{"formula": "Ga3Al3As5P", "sg": "Cm", "xc": "DFT (PBEsol)", "average nearest-neighbor distance around As (CN = 4) [Å]": 2.451, "average nearest-neighbor distance around P (CN = 4) [Å]": 2.387}